First-principles data

compound	case	functional	remark	result
wurtzite GaN with Be on 16.7% of the cation sites and Ti on 16.7% of the cation sites	stress-free, one quasi-random Ga32Be8Ti8N48 cell, lowest unconstrained path found for polarization reversal in 48 formula units	r²SCAN+rVV10	-	volume per cation site (at the transition state) 22.22 Å³; c/a ratio (at the transition state) 1.638; calculated band gap (at the transition state) 1.83 eV
polar orthorhombic (Pca21) HfO2 with Al on 3.12% of the cation sites, Y on 3.12% of the cation sites and compensating vacancies on 1.56% of the O sites	stress-free, one quasi-random Hf30AlYO63 cell, lowest unconstrained path found for polarization reversal in 32 formula units	r²SCAN+rVV10	-	volume per cation site (at the transition state) 33.41 Å³; calculated band gap (at the transition state) 4.67 eV
antipolar o-HfO₂ (Pbca) with 6.25% La cation substitution compensated by 1.56% vacancies on the O sublattice	clamped to the polar phase's (001) plane at +2% biaxial strain, in its own lowest orientation, one quasi-random Hf30La2O63 cell	r²SCAN+rVV10	-	volume per cation site 34.17 Å³; mean in-plane stress (positive if tensile) 6.6 GPa
wurtzite-phase Al₀.₆₇Sc₀.₃₃N in which arsenic occupies 2.08% of the anion positions	stress-free, one quasi-random Al32Sc16N47As cell, uniform polarization reversal through the layered hexagonal structure	r²SCAN+rVV10	-	volume per cation site (at the transition state) 22.28 Å³; c/a ratio (at the transition state) 1.268; calculated band gap (at the transition state) 1.48 eV
Pca2₁ HfO₂ with 6.25% Gd on cation sites, compensated by vacancies on 1.56% of O sites	(111) film at -3% biaxial strain, one quasi-random Hf30Gd2O63 cell, uniform polarization reversal with the polar and spacer layers swapping roles	r²SCAN+rVV10	4f levels left out	volume per cation site (at the transition state) 32.93 Å³; calculated band gap (at the transition state) 4.04 eV
AlN in the NaCl (B1) structure containing 16.7% beryllium and 16.7% silicon on the metal sites	stress-free, one quasi-random Al32Be8Si8N48 cell	r²SCAN+rVV10	-	volume per cation site 15.73 Å³
layered hexagonal (held flat) Zn0.67Mg0.33O with In on 8.33% of the cation sites and compensating vacancies on 4.17% of the cation sites	stress-free, one quasi-random Zn26Mg16In4O48 cell	r²SCAN+rVV10	-	volume per cation site 22.74 Å³; c/a ratio 1.252
polar orthorhombic (Pca21) HfO2 with Al on 12.5% of the cation sites and compensating vacancies on 3.12% of the O sites	clamped to the polar phase's (001) plane at +2% biaxial strain, in its own lowest orientation, one quasi-random Hf28Al4O62 cell	r²SCAN+rVV10	the best-oriented polar phase is strongly distorted	volume per cation site 33.47 Å³; mean in-plane stress (positive if tensile) 3.1 GPa
Al,Si-codoped polar orthorhombic (Pca2_1) HfO₂ with Al on 12.5% and Si on 6.25% of the cation sites and compensating vacancies on 3.12% of the O sites	stress-free, one quasi-random Hf26Al4Si2O62 cell, lowest unconstrained path found for polarization reversal in 32 formula units	r²SCAN+rVV10	the saddle is unconfirmed	volume per cation site (at the transition state) 32.92 Å³; calculated band gap (at the transition state) 4.08 eV
antipolar orthorhombic (Pbca) ZrO₂ co-doped with 6.25 cat.% Ga and 6.25 cat.% V	stress-free, one quasi-random Zr28Ga2V2O64 cell	r²SCAN+rVV10	-	volume per cation site 32.91 Å³
monoclinic P21/c ZrO₂ with 12.5% cation-site Sc doping and 3.12% of O sites vacant for charge compensation	clamped to the polar phase's (001) plane at +2% biaxial strain, in its own lowest orientation, one quasi-random Zr28Sc4O62 cell	r²SCAN+rVV10	-	volume per cation site 35.08 Å³; mean in-plane stress (positive if tensile) 0.0 GPa
O-deficient, N-doped monoclinic Hf₀.₅Zr₀.₅O₂ (P21/c), 3.12% of anion sites holding N and 1.56% of O sites empty for charge neutrality	clamped to the polar phase's (001) plane at -2% biaxial strain, in its own lowest orientation, one quasi-random Hf16Zr16O61N2 cell	r²SCAN+rVV10	-	volume per cation site 33.75 Å³; mean in-plane stress (positive if tensile) -10.0 GPa
ZrO₂ in the tetragonal P42/nmc structure with Al replacing 3.12% of the cations and Cl replacing 1.56% of the anions	stress-free, one quasi-random Zr31AlO63Cl cell	r²SCAN+rVV10	-	volume per cation site 33.85 Å³
Pca2₁ Hf₀.₅Zr₀.₅O₂ with 12.5% Y on cation sites, compensated by vacancies on 3.12% of O sites	(111) film at 0% biaxial strain, one quasi-random Hf14Zr14Y4O62 cell, lowest unconstrained path found for polarization reversal in 32 formula units	r²SCAN+rVV10	-	volume per cation site (at the transition state) 33.83 Å³; calculated band gap (at the transition state) 3.88 eV
sphalerite-type Al₀.₇₅Sc₀.₂₅N with Zn and Zr occupying 8.33% and 8.33% of the cation sublattice, respectively	stress-free, one quasi-random Al28Sc12Zr4Zn4N48 cell	r²SCAN+rVV10	-	volume per cation site 23.67 Å³
ZrO₂ in the tetragonal P42/nmc structure with La replacing 3.12% of the cations and H replacing 1.56% of the anions	stress-free, one quasi-random Zr31LaO63H cell	r²SCAN+rVV10	-	volume per cation site 33.93 Å³
B3-type ZnO:La with cation-site occupancies of 12.5% La and 6.25% compensating vacancies	stress-free, one quasi-random Zn39La6O48 cell	r²SCAN+rVV10	-	volume per cation site 24.30 Å³
cation-substituted wurtzite AlN with 12.5 Mg and 12.5 Zr atoms per 100 cation sites and the dopants filling neighboring c-plane layers one at a time	stress-free, Al36Mg6Zr6N48 cell, lowest unconstrained path found for polarization reversal in 48 formula units	r²SCAN+rVV10	-	volume per cation site (at the transition state) 22.78 Å³; c/a ratio (at the transition state) 1.637; calculated band gap (at the transition state) 2.45 eV
non-polar orthorhombic (Pbcn) Hf0.5Zr0.5O2 with Se on 3.12% of the anion sites	stress-free, one quasi-random Hf16Zr16O62Se2 cell	r²SCAN+rVV10	-	volume per cation site 37.39 Å³
wurtzite-type AlN containing Hf at 6.25% of cation sites and charge-balancing cation vacancies at 2.08% of cation sites	(0001) film at -2% biaxial strain, one quasi-random Al44Hf3N48 cell, lowest unconstrained path found for polarization reversal in 48 formula units	r²SCAN+rVV10	-	volume per cation site (at the transition state) 21.17 Å³; c/a ratio (at the transition state) 1.680; calculated band gap (at the transition state) 2.98 eV
sphalerite-type GaN with Zn and Ge occupying 8.33% and 8.33% of the cation sublattice, respectively	stress-free, one quasi-random Ga40Zn4Ge4N48 cell	r²SCAN+rVV10	-	volume per cation site 22.65 Å³
antipolar orthorhombic (Pbca) HfO2 with uncompensated vacancies on 1.56% of the O sites	clamped to the polar phase's (001) plane at 0% biaxial strain, in its own lowest orientation, Hf32O63 cell	r²SCAN+rVV10	-	volume per cation site 32.75 Å³; mean in-plane stress (positive if tensile) -0.4 GPa
wurtzite-type AlN with strontium substituted on 4.17% and germanium on 4.17% of the cation sites	stress-free, one quasi-random Al44Sr2Ge2N48 cell, lowest unconstrained path found for polarization reversal in 48 formula units	r²SCAN+rVV10	-	volume per cation site (at the transition state) 21.90 Å³; c/a ratio (at the transition state) 1.624; calculated band gap (at the transition state) 3.29 eV
Pca2₁ ZrO₂ with 3.12% Zn on cation sites, compensated by vacancies on 1.56% of O sites	(001) film at -2% biaxial strain, one quasi-random Zr31ZnO63 cell, lowest unconstrained path found for polarization reversal in 32 formula units	r²SCAN+rVV10	-	volume per cation site (at the transition state) 33.03 Å³; calculated band gap (at the transition state) 3.96 eV
antipolar orthorhombic (Pbca) ZrO₂ co-doped with 6.25 cat.% Sr and 6.25 cat.% W	stress-free, one quasi-random Zr28Sr2W2O64 cell	r²SCAN+rVV10	-	volume per cation site 34.06 Å³
wurtzite-type GaN with lithium substituted on 8.33% and phosphorus on 8.33% of the cation sites	stress-free, one quasi-random Ga40Li4P4N48 cell, uniform polarization reversal through the layered hexagonal structure	r²SCAN+rVV10	-	volume per cation site (at the transition state) 21.54 Å³; c/a ratio (at the transition state) 1.401; calculated band gap (at the transition state) 1.46 eV
zinc blende ZnS doped with 25% Mg on the cation sites	stress-free, one quasi-random Zn36Mg12S48 cell	r²SCAN+rVV10	-	volume per cation site 40.21 Å³
polar orthorhombic (Pca21) HfO2 with Ba on 6.25% of the cation sites and W on 6.25% of the cation sites	stress-free, one quasi-random Hf28Ba2W2O64 cell, uniform polarization reversal through the tetragonal structure	r²SCAN+rVV10	-	volume per cation site (at the transition state) 34.49 Å³; calculated band gap (at the transition state) 3.12 eV
wurtzite-type AlN with calcium substituted on 16.7% and silicon on 16.7% of the cation sites	(0001) film at -1% biaxial strain, one quasi-random Al32Ca8Si8N48 cell, uniform polarization reversal through the layered hexagonal structure	r²SCAN+rVV10	-	volume per cation site (at the transition state) 21.31 Å³; c/a ratio (at the transition state) 1.576; calculated band gap (at the transition state) 2.48 eV
Sr-Ta co-doped Pbcn Hf₀.₅Zr₀.₅O₂ (3.12 cat.% Sr, 6.25 cat.% Ta)	stress-free, one quasi-random Zr15Hf14Ta2SrO64 cell	r²SCAN+rVV10	-	volume per cation site 36.63 Å³
wurtzite-type ZnO containing Zr at 2.08% of cation sites and charge-balancing cation vacancies at 2.08% of cation sites	stress-free, one quasi-random Zn46ZrO48 cell, uniform polarization reversal through the layered hexagonal structure	r²SCAN+rVV10	-	volume per cation site (at the transition state) 22.57 Å³; c/a ratio (at the transition state) 1.309; calculated band gap (at the transition state) 1.46 eV
non-polar orthorhombic (Pbcn) HfO2 with Be on 3.12% of the cation sites and compensating vacancies on 1.56% of the O sites	clamped to the polar phase's (001) plane at -2% biaxial strain, in its own lowest orientation, one quasi-random Hf31BeO63 cell	r²SCAN+rVV10	-	volume per cation site 36.01 Å³; mean in-plane stress (positive if tensile) -2.0 GPa